Computed values

FeZn3 (space group R-3m), double counting: fixed, bands: r2scan, kelvin: 600 / r²SCAN+DMFT at 600 K with a fixed double counting, paramagnetic, with an assumed rate for phonons / resistivity at 600 K by DMFT 140 μΩ cm / Seebeck coefficient at 600 K by DMFT -39 μV/K
PbGa2O4 (space group Pnma) / PBEsol / formation energy -1.64 eV/atom
InSn4 (space group P6/mmm), (10-10) surface / r2SCAN / work function 4.13 eV
YZr4C4O (space group I4/m) / r2SCAN / bulk modulus 205 GPa
HfMoTe2S2 (space group P3m1) / HSE06 / computed band gap 0.32 eV
CuPt2RhO6 (space group C2/m), temperature: 300 / Boltzmann equation in PET-MAD, on a structure that the potential relaxed and DFT didn't / mean lattice thermal conductivity at 300 K by the Boltzmann equation in a learned potential 37.95 W/(m K) / lattice thermal conductivity in its best direction at 300 K by the Boltzmann equation in a learned potential 53.50 W/(m K) / lattice thermal conductivity in its worst direction at 300 K by the Boltzmann equation in a learned potential 17.35 W/(m K) / ratio of the best direction's lattice thermal conductivity to the worst's at 300 K by the Boltzmann equation in a learned potential 3.08 / mean lattice thermal conductivity with one isotope of each element at 300 K by the Boltzmann equation in a learned potential 38.87 W/(m K) / mean width of the phonons, as a share of their frequency, at 300 K by the Boltzmann equation in a learned potential 0.41 %
MgHgSn2P4 (space group I-42m) / r²SCAN+rVV10 / magnetic moment 0.00 μB/atom
Ti3InN (space group Pm-3m) / r2SCAN / density 6.13 g/cm³ / energy above competing phases 28 meV/atom / cohesive energy 5.22 eV/atom / states at Fermi level 0.43 per eV per atom [measured: density = 6.15 g/cm³ (cubic, X-ray density)]
Ti2Nb2C3Cl2 (space group P-3m1) / vdW-DF3-opt2 / computed band gap 0.00 eV
PtSe2 (space group Fd-3m) / r2SCAN / computed gap's slope with the logarithm of the volume 0.48 eV / gap's slope with pressure -9.8 meV per GPa / computed least direct gap's slope with the logarithm of the volume -0.77 eV
GdLu3O6(11-20) (space group R3) / r2SCAN / surface energy 1.55 J/m2
Ge3Si2As (space group R-3m) / r²SCAN+D4 / bulk modulus 49 GPa
Sc3Pd2Au4 (space group I4/mmm), spin-orbit: if heavy / Ziman's formula (on r²SCAN's electron-phonon coupling, with PBEsol's spin-orbit correction) / rise of the phonon-limited resistivity with temperature at 300 K in r2SCAN, with any correction for spin-orbit coupling 0.354 % per K
KNa3InGa3BiSb15 (space group Pm) / phonons at Γ and the response to a field (r²SCAN+rVV10) / static permittivity, as AMSET was given it 18.0 / polar phonon's effective energy 13 meV
RbBiO2 (space group Pbcn) / HSE06 / computed band gap 3.76 eV
rutile germania / r2SCAN / mean energy of the longitudinal polar phonons 87 meV / electronic permittivity behind the polarons 4.01 / static permittivity behind the polarons 12.9
CrB-type scandium monosilicide / G₀W₀@r²SCAN / lifetime of electrons at 2 eV by G0W0 6.1 fs / inelastic mean free path of electrons at 2 eV by G0W0 2.6 nm / inelastic mean free path of electrons at 5 eV by G0W0 0.5 nm / lifetime of holes at 2 eV by G0W0 7.8 fs / inelastic mean free path of holes at 2 eV by G0W0 2.8 nm
Sc2MgB6 (space group R-3m) / r2SCAN / magnetic moment 0.00 μB/atom
titanium nitride bromide (space group P4/nmm) / r2SCAN / magnetic moment 0.00 μB/atom
MgPdAs(211) (space group F-43m) / PBEsol / surface energy 1.02 J/m2
Co2Ni (space group Cmcm) / r2SCAN / formation energy -0.01 eV/atom
NaMgPdAgSb2 (space group R3m) / r²SCAN+rVV10 / bulk modulus 64 GPa
Rb3PtIn (space group P-6m2) / r2SCAN / volume 53.0 Å³/atom
TlSb2I3(10-1) (space group C2/m) / r²SCAN+rVV10 / surface energy 0.19 J/m2